As measured, Co (fcc, Fm-3m) has a work function of 5 eV.
Task: estimate the revPBE result for the (001) surface of Co (Fm-3m) (3.5 Å film).
Answer: work function 4.11 eV

Task: estimate the DFT-PBEsol result for a neutral Sn vacancy (site 2 of 2) in EuSn3 (P4/mmm) (32-atom cell, Eu-rich).
Answer: ΔEf 0.40 eV

Q: What does DFT (LDA) give for the (0001) facet of Nb3Te4 (P63/m) (film thickness 9.1 Å) (remark: doubtful: it includes the strain energy of another functional's geometry)?
A: The surface energy σ is 1.09 J/m².

Q: What does DFT-r2SCAN give for Br substituting for Se in Li3PSeS3 (Cm) (1 in 8)?
A: The net μ_spin per cell is 1 μ_B and the largest atomic spin magnetic moment is 0.225 μ_B.

Task: estimate the DFT-PBEsol result for FeNiAs4 (R-3m).
Answer: cell volume per atom 15.7 Å³/atom

Experimentally, undoped SrSe (NaCl type, Fm-3m) has a band gap of 3.81 eV (single crystal, 2 K, indirect, X conduction band to Gamma valence band).
Q: What does DFT-r2SCAN give for Cl replacing Se (Cl_Se) in rock-salt SrSe (substitution level 1/16)?
A: The theoretical largest eigenvalue gap in the neighborhood of the Fermi level is 2.693 eV and the theoretical electronic gap between occupied and empty levels is 0.000 eV.

Q: What does DFT-PBEsol give for the (001) facet of C11b Hf2Cu (film thickness 22.3 Å) (remark: doubtful: it includes the strain energy of another functional's geometry)?
A: The surface energy σ is 2.76 J/m².

Q: What does DFT-r2SCAN give for a (110) thin film of LaC2 (thickness ≈ 14 Å, Y substituted for the outermost La)?
A: The work function is 2.72 eV.